At the G0W0@r2SCAN (with r2SCAN's spin-orbit coupling added) level, CaSbAsO₆ (P312) shows a calculated least direct gap by G0W0 with spin-orbit coupling of 6.28 eV and a calculated excess of the least direct gap over the band gap by G0W0 with spin-orbit coupling of 0.29 eV. According to G0W0@r2SCAN (with r2SCAN's spin-orbit coupling added), CsSbF₆ (R-3) has a calculated least direct gap by G0W0 with spin-orbit coupling of 10.78 eV and a calculated excess of the least direct gap over the band gap by G0W0 with spin-orbit coupling of 0.09 eV. According to G0W0@r2SCAN (with r2SCAN's spin-orbit coupling added), Ba₂PtO₃ (Immm) has a calculated least direct gap by G0W0 with spin-orbit coupling of 1.94 eV and a calculated excess of the least direct gap over the band gap by G0W0 with spin-orbit coupling of 0.01 eV. According to G0W0@r2SCAN (with r2SCAN's spin-orbit coupling added), In₂MoO₆ (P4₂/mnm) has a calculated least direct gap by G0W0 with spin-orbit coupling of 2.40 eV and a calculated excess of the least direct gap over the band gap by G0W0 with spin-orbit coupling of 0.00 eV. According to G0W0@r2SCAN (with r2SCAN's spin-orbit coupling added), PbAs₂O₆ (P6₃/mcm) has a calculated least direct gap by G0W0 with spin-orbit coupling of 5.01 eV and a calculated excess of the least direct gap over the band gap by G0W0 with spin-orbit coupling of 0.37 eV. According to G0W0@r2SCAN (with r2SCAN's spin-orbit coupling added), Sc₂Ge₂Te₅ (P-3m1) has a calculated least direct gap by G0W0 with spin-orbit coupling of 0.87 eV and a calculated excess of the least direct gap over the band gap by G0W0 with spin-orbit coupling of 0.00 eV. At the G0W0@r2SCAN level, MgAl2O4 spinel (Fd-3m) shows a calculated least direct gap by G0W0 with spin-orbit coupling of 8.74 eV and a calculated excess of the least direct gap over the band gap by G0W0 with spin-orbit coupling of 0.00 eV. At the G0W0@r2SCAN (with r2SCAN's spin-orbit coupling added) level, AgHfIrS₄ (Imma) shows a calculated least direct gap by G0W0 with spin-orbit coupling of 1.32 eV and a calculated excess of the least direct gap over the band gap by G0W0 with spin-orbit coupling of 0.00 eV. At the G0W0@r2SCAN (with r2SCAN's spin-orbit coupling added) level, CaYAlO₄ (Cmcm) shows a calculated least direct gap by G0W0 with spin-orbit coupling of 5.94 eV and a calculated excess of the least direct gap over the band gap by G0W0 with spin-orbit coupling of 0.00 eV. At the G0W0@r2SCAN (with r2SCAN's spin-orbit coupling added) level, OsSbSe (P2₁/c) shows a calculated least direct gap by G0W0 with spin-orbit coupling of 1.53 eV and a calculated excess of the least direct gap over the band gap by G0W0 with spin-orbit coupling of 0.17 eV. According to G0W0@r2SCAN (with r2SCAN's spin-orbit coupling added), ordered Hg₀.₂Cd₀.₈Te (R3m) has a calculated least direct gap by G0W0 with spin-orbit coupling of 0.86 eV and a calculated excess of the least direct gap over the band gap by G0W0 with spin-orbit coupling of 0.00 eV. According to G0W0@r2SCAN (with r2SCAN's spin-orbit coupling added), AgMg₃Pd(PO₄)₃ (C2/c) has a calculated least direct gap by G0W0 with spin-orbit coupling of 3.78 eV and a calculated excess of the least direct gap over the band gap by G0W0 with spin-orbit coupling of 0.01 eV.